the gas-phase dissociative electron attachment e⁻ + PGMEA → CH3OCH2CHCH3 + OAc⁻ (parent molecule: 1-methoxy-2-propyl acetate) was studied in ωB97M-V//ωB97X-D3(BJ) (remark: not checked against measurements), where its thermochemical threshold energy at 0 K equals 0.65 eV. the gas-phase ion-pair formation e⁻ + OPh → Ph⁺ + O⁻ + e⁻ (parent molecule: phenoxyl radical) was studied in PBE0-D3(BJ)//ωB97X-D3(BJ) (remark: not checked against measurements), where its thermochemical threshold energy at 0 K equals 12.32 eV. Within r²SCAN-D4//ωB97X-D3(BJ), the gas-phase negative-ion formation process AgCl + e⁻ → Cl + Ag⁻ (remark: not checked against measurements) is found to have a thermochemical threshold energy at 0 K of 1.97 eV. Within ωB97M-V//ωB97X-D3(BJ), the dissociative (e, 2e) ionisation of an isolated Ru(allyl) molecule into allyl⁺ and atomic ruthenium (remark: not checked against measurements; an atom's spin-orbit lowering may be too small) is found to have a thermochemical threshold energy at 0 K of 10.79 eV. the polar dissociation of an isolated ZrF$_{2}$Cl$_{2}$ molecule to ZrFCl$_{2}$⁺ and F⁻ by electron impact was studied in r²SCAN-D4//ωB97X-D3(BJ) (remark: not checked against measurements), where its thermochemical threshold energy at 0 K equals 11.11 eV. Within B2GP-PLYP-D3(BJ)//ωB97X-D3(BJ), the gas-phase dissociative ionization e⁻ + Ta(NtBu)H2 → Ta(NtBu)H⁺ + H + 2 e⁻ (remark: not checked against measurements) is found to have a thermochemical threshold energy at 0 K of 9.68 eV. Within B2GP-PLYP-D3(BJ)//ωB97X-D3(BJ), the gas-phase dissociative ionization e⁻ + Ti(C5Me5)(OMe) → Ti(C5Me5) + OCH3⁺ (rearranged) + 2 e⁻ (remark: not checked against measurements; a ground state's spin is unsure) is found to have a thermochemical threshold energy at 0 K of 12.28 eV. the gas-phase dissociative electron attachment e⁻ + Zr(MeCp)2(OMe) → Zr(MeCp)2⁻ + OCH3 was studied in B2GP-PLYP-D3(BJ)//ωB97X-D3(BJ) (remark: not checked against measurements), where its thermochemical threshold energy at 0 K equals 4.57 eV. Within ωB97M-V//ωB97X-D3(BJ), the gas-phase dissociative ionization e⁻ + Si(vinyl)Cl2 → Si(vinyl)Cl⁺ + Cl + 2 e⁻ (remark: not checked against measurements) is found to have a thermochemical threshold energy at 0 K of 11.66 eV. the gas-phase dissociative ionization e⁻ + Hf(NCO)3 → Hf(NCO)2⁺ + NCO + 2 e⁻ was studied in r²SCAN-D4//ωB97X-D3(BJ) (remark: not checked against measurements), where its thermochemical threshold energy at 0 K equals 12.35 eV. the gas-phase dissociative ionization e⁻ + TaOCl → TaO + Cl⁺ + 2 e⁻ was studied in ωB97M-V//ωB97X-D3(BJ) (remark: not checked against measurements; a ground state's spin is unsure; spin-contaminated; lacks the spin-orbit correction), where its thermochemical threshold energy at 0 K equals 17.45 eV. the gas-phase dissociative electron attachment e⁻ + AlMe2(hfac) → AlMe2 + hfac⁻ (hfac: hexafluoroacetylacetonato) was studied in ωB97M-V//ωB97X-D3(BJ) (remark: not checked against measurements), where its thermochemical threshold energy at 0 K equals 2.06 eV.